DFT results

- In6AlP2As5 (Cm), neutral In vacancy (site 3 of 6), 42-atom cell: HSE calculated energy gap between occupied and unoccupied states 0.000 eV
- indium aluminum arsenide (In3AlAs4) (I-42m, #121), neutral missing In atom (site 1 of 2), 40-atom cell: rev-vdW-DF2 calculated energy gap between occupied and unoccupied states 0.000 eV
- strontium aluminum phosphide (Sr3Al2P4) (C2/c, #15), Ti replacing Al, 12.5% Ti: DD-r²SCANH calculated energy gap between occupied and unoccupied states 1.480 eV, M_tot per cell 1 Bohr magnetons, max. atomic spin moment ms 0.745 Bohr magnetons
- lanthanum tin iodide (La2SnI2) (P-3m1, #164), neutral missing Sn atom, 35-atom cell: HSE06+D3(BJ) calculated energy gap between occupied and unoccupied states 0.000 eV
- B3P2Sb (P3m1), neutral B-on-P antisite (site 4 of 4), 48-atom cell: AM05 (remark: doubtful: the moment doesn't fit the electron count, so bands are partly filled on this k-mesh) calculated energy gap between occupied and unoccupied states 0.000 eV
- C6Mn2N6Ru (P-31m, #162), neutral missing Mn atom, 30-atom cell: GW (G0W0 from HSE06) calculated energy gap between occupied and unoccupied states 3.183 eV
- barium hafnium titanium oxide (Ba3HfTi2O9) (P-3m1, #164), Ni replacing Ti, 1 in 4: r²SCAN (remark: doubtful) calculated energy gap between occupied and unoccupied states 1.347 eV
- langasite-type Al3Ca3NbO14Si2, Co replacing Al, 1 in 6: vdW-DF2 calculated energy gap between occupied and unoccupied states 0.541 eV
- nickel bismuth fluoride (NiBiF5) (C2/c, #15), Fe replacing Ni, 1 in 4: HISS (remark: not the ground state) calculated energy gap between occupied and unoccupied states 4.501 eV, M_tot per cell 10 Bohr magnetons, max. atomic spin moment ms 3.587 Bohr magnetons
- GeSi2 (P-4m2, #115), neutral missing Si atom (site 3 of 5), 48-atom cell: HSE calculated energy gap between occupied and unoccupied states 0.000 eV
- silver tin antimonide (AgSnSb) (F-43m, #216), neutral missing Sb atom, 24-atom cell: TM (remark: doubtful: the cell isn't fully relaxed) calculated energy gap between occupied and unoccupied states 0.000 eV
- Cl2HLa (R3m, #160), neutral missing La atom, 28-atom cell: HSE06+D3(BJ) calculated energy gap between occupied and unoccupied states 2.723 eV, M_tot per cell 1 Bohr magnetons
- BiNSr3 (Pm-3m, #221), Si replacing N, 1 in 7: HSE calculated energy gap between occupied and unoccupied states 0.000 eV
- CaO6Si2Zn clinopyroxene, Fe replacing Si, 1 in 8: RS-DDH calculated energy gap between occupied and unoccupied states 3.479 eV, M_tot per cell 4 Bohr magnetons, max. atomic spin moment ms 3.234 Bohr magnetons
- cadmium indium gallium oxide (Cd3InGaO6) (R3m, #160), N replacing O (site 5 of 6), 16.7% N: r²SCAN calculated energy gap between occupied and unoccupied states 0.000 eV
- Pb4SnZnTe6 (P1), neutral Pb-on-Te antisite (next to 6 Pb), 36-atom cell: HSE calculated energy gap between occupied and unoccupied states 0.000 eV
- Bi2Sb2SeTe5 (C2/m, #12), neutral missing Bi atom, 30-atom cell: LDA calculated energy gap between occupied and unoccupied states 0.000 eV
- Hf2SeTe3 (P-3m1, #164), neutral Hf self-interstitial, 36-atom cell: optB88-vdW calculated energy gap between occupied and unoccupied states 0.000 eV
- lanthanum arsenide (LaAs5) (P21/m, #11): HSE calculated energy gap between occupied and unoccupied states 0.188 eV
- Pb2S3Se3Sn4 (P2/m, #10), Ga replacing Sn (site 1 of 2), 1 in 8: GGA-PBEsol calculated energy gap between occupied and unoccupied states 0.000 eV
- HfPt2SSe5 (P3m1, #156), Te replacing Se (site 5 of 5), 1 in 20: HSE06+D3(BJ) calculated energy gap between occupied and unoccupied states 0.000 eV
- silver lead bromide (AgPbBr3) (Pm, #6), neutral missing Br atom (site 1 of 3), 35-atom cell: LC-ωPBE calculated energy gap between occupied and unoccupied states 5.791 eV, M_tot per cell 1 Bohr magnetons, max. atomic spin moment ms 0.166 Bohr magnetons
- Cd2Hg3STe4 (Cm, #8), neutral missing Hg atom (site 3 of 3), 30-atom cell: LAK calculated energy gap between occupied and unoccupied states 0.000 eV
- indium gallium antimonide (InGaSb2) (P3m1, #156), Cd replacing In, 1 in 9: r²SCAN calculated energy gap between occupied and unoccupied states 0.000 eV